Computed values

A (11-20) slab of TiNb3C2As2 (P3m1, No. 156) (6.5 Å slab) was studied in PBEsol, where its surface energy per unit area equals 2.56 J/m^2.

Within HSE06+D3(BJ), a neutral S-on-Te antisite (next to 3 Hf) in HfSnS3Te (Cm) (24-atom cell, from the pure elements) (remark: doubtful: it includes the strain energy of another functional's geometry) is found to have an E_f of -1.16 eV.

Within r²SCAN, a neutral bismuth antisite on the magnesium site (9-fold site) in Mg6IrBi2 (P31m, No. 157) (27-atom supercell, elemental reference states) (remark: doubtful: it includes the strain energy of another functional's geometry) is found to have an E_f of 0.79 eV.

Within mBEEF, a (10-11) slab of La4ZnAl2 (R-3m, No. 166) (4.5 Å slab) is found to have a workfunction of 2.49 eV.

A substitutional lead impurity at the aluminum site in In3AlPAs3 (Pm, No. 6) (1 of 4 replaced) was studied in HSE06 (remark: doubtful: it includes the strain energy of another functional's geometry), where its substitutional energy equals 1.88 eV.

The (110) surface of Co4Pt4Ni (I4/mmm) (11.2 Å film) was studied in PBEsol, where its calculated E_gap equals 0.00 eV.

Within HISS, a neutral tungsten-site vacancy (site 1 of 3) in TaW5Mo2 (Pbam, No. 55) (32 atoms per supercell) is found to have a mean density of states in a window of roughly ±0.4 eV centred on EF of 0.391 states/eV per atom.

Within vdW-DF, a substitutional germanium impurity at the tantalum site in 2H-tantalum(IV) selenide (1 of 8 replaced) (remark: doubtful: it includes the strain energy of another functional's geometry) is found to have a substitutional energy of 2.95 eV.

Ti6VCrMn8 (I4/mmm, No. 139) was studied in r²SCAN, where its enthalpy of formation equals -0.04 eV atom⁻¹.

A neutral gallium-site vacancy (site 1 of 2) in Ba2Ga3Si (Fmmm, No. 69) (24-atom supercell, elemental reference states) was studied in SCAN+rVV10 (remark: doubtful: it includes the strain energy of another functional's geometry), where its E_f equals 1.98 eV.

Within PBEsol, a substitutional oxygen impurity at the sulfur site (site 1 of 2) in MgCu2SiS3Se (Cm, No. 8) (1 of 15 replaced) (remark: doubtful: it relaxed to a cell whose proportions differ from the given one's by over 8%) is found to have a calculated largest spacing between adjacent energy levels near the Fermi level of 1.406 eV and a calculated ε(lowest unoccupied) − ε(highest occupied) of 1.406 eV.

La2Fe2Al2C (C2/m, No. 12) was studied in BEEF-vdW, where its calculated E_gap equals 0.00 eV.

A neutral oxygen-site vacancy in FeOBr (iron(III) oxide bromide) (P2/c, No. 13) (24 atoms per supercell) was studied in rVV10 (remark: doubtful), where its total magnetic moment per cell equals 0.401 μB and its maximum spin magnetic moment on a single atom equals 3.493 μB.

Ta2NbP3 (R32, No. 155) was studied in TM, where its calculated E_gap equals 0.00 eV.

Within r²SCAN, a substitutional scandium impurity at the lead site in K2PbO3 (potassium metaplumbate) (Cmc2_1, No. 36) (1 of 6 replaced) is found to have a substitutional energy of -4.86 eV.

The (110) surface of Rb4Hg2O (C2/m) (4.1 Å film) was studied in r²SCAN, where its surface energy per unit area equals 0.22 J/m^2.

Within PBEsol+SOC, a substitutional nitrogen impurity at the oxygen site (site 1 of 2) in Na5NpO6 (C2/m, No. 12) (1 of 18 replaced) (remark: doubtful: the moment doesn't fit the electron count, so bands are partly filled on this k-mesh) is found to have a total magnetic moment per cell of 0.762 μB, a maximum spin magnetic moment on a single atom of 0.241 μB and a maximum on-site orbital magnetic moment (absolute value) of 0.082 μB.

A substitutional selenium impurity at the aluminum site in 2H-silver aluminium oxide (1 of 8 replaced) was studied in HSE06, where its substitutional energy equals 10.34 eV.

A (110) slab of Pt3Ni5 (P4/mmm, No. 123) (9.4 Å slab) was studied in PBEsol, where its surface energy per unit area equals 2.44 J/m^2.

Within MACE-MPA-0 (machine-learned potential), W substituting for Zr in YSc2ZrSb2 (I4mm) (1 in 5) is found to have a substitutional energy of 3.07 eV.

KOsOCl4 (C2/m, No. 12) was studied in r²SCAN+D3(BJ), where its atomic volume equals 22.1 A^3/atom.

A substitutional magnesium impurity at the sodium site (site 2 of 2) in Na2CaSnBr6 (R3, No. 146) (1 of 6 replaced) was studied in r²SCAN, where its cell length a equals 7.417 Å, its c-axis lattice parameter equals 19.74 Å, its mean dopant–neighbour distance over the 6 closest atoms equals 2.725 Å and its lattice volume change on a per-atom basis equals -1.413 %.

A (001)-oriented slab of Nb2W (ca. 10 Å thick) was studied in LDA (VWN), where its mean density of states in a window of roughly ±0.2 eV centred on EF equals 1.326 states/eV per atom.

A neutral Sn interstitial in AgSnBi (F-43m) (24-atom cell, from the pure elements) was studied in SCAN (remark: doubtful: it includes the strain energy of another functional's geometry), where its E_f equals 1.32 eV.